Q: What does r2SCAN+D3(BJ) give for YTaP<sub>2</sub>Cl<sub>2</sub> (P-6m2) (lattice fixed to that of ScTaP<sub>2</sub>Cl<sub>2</sub>)?
A: The D(E) averaged from about 0.2 eV below to about 0.2 eV above E<sub>F</sub> is 0.627 states/eV per atom.

Q: What does rVV10 give for Ge<sub>2</sub>Al<sub>2</sub>S<sub>5</sub> (P-3m1)?
A: The E<sub>f</sub> is -0.77 eV per atom.

Q: What does MACE-MPA-0 (machine-learned potential) give for K<sub>2</sub>TaVO<sub>6</sub> (Fm-3m)?
A: The longitudinal wave velocity of the polycrystalline aggregate is 7.572 km s⁻¹, the transverse sound velocity v<sub>t</sub> of the polycrystalline aggregate is 4.432 km s⁻¹ and the Debye temperature (elastic) is 634.6 K.

Task: estimate the vdW-DF-cx result for ScB3Sb4 (Imm2) (at 3 GPa).
Answer: D(E) averaged from about 0.2 eV below to about 0.2 eV above E<sub>F</sub> 0.528 states/eV per atom

Task: estimate the PET-OMat-S (machine-learned potential) result for Al<sub>6</sub>P<sub>5</sub>As (Pmm2).
Answer: E<sub>f</sub> -0.60 eV per atom

Task: estimate the PBE result for ordered BaZr<sub>0.5</sub>Ti<sub>0.5</sub>O<sub>3</sub> (P4mm).
Answer: ε(0) 70.7

Task: estimate the PBE result for Tl<sub>4</sub>C<sub>3</sub> (R-3m).
Answer: D(E) averaged from about 0.2 eV below to about 0.2 eV above E<sub>F</sub> 0.211 states/eV per atom

Q: What does vdW-DF-C09 give for L21 TaCo<sub>2</sub>Sn (remark: doubtful: the smearing may have much effect on the result)?
A: The D(E) averaged from about 0.2 eV below to about 0.2 eV above E<sub>F</sub> is 1.148 states/eV per atom, the avg. Fermi velocity v<sub>F</sub> is 1.695 10⁵ m/s, the DOS spin polarization near E<sub>F</sub> is -59.29 % and the largest on-site spin moment is 0.626 μ_B.

Task: estimate the Stillinger-Weber (force field) result for Hg6SSe5 (P3m1).
Answer: volume per atom 27.6 Å³/atom

Task: estimate the PBE result for ordered In<sub>0.25</sub>Ga<sub>0.5</sub>Al<sub>0.25</sub>P (Pm) (-1% [001] uniaxial strain).
Answer: a 6.525 angstrom, unit cell dimension b 3.972 angstrom, c-axis lattice parameter 6.801 angstrom, ρ<sub>calc</sub> 3.817 g/cm^3, average nearest-neighbor distance ⟨d<sub>NN</sub>⟩ 2.396 angstrom and shortest bond length from Ga to its first coordination sphere 2.343 angstrom

Task: estimate the PBE result for CuInAl (F-43m) (lattice fixed to that of AuInAl) (remark: without LO-TO splitting).
Answer: highest Γ-point phonon frequency 150 cm^-1

Task: estimate the LDA result for a 2D sheet of ZrTe<sub>2</sub> (in-plane ε<sub>xx</sub> = ε<sub>yy</sub> = +6%) (remark: without LO-TO splitting).
Answer: highest Γ-point phonon frequency 196 cm^-1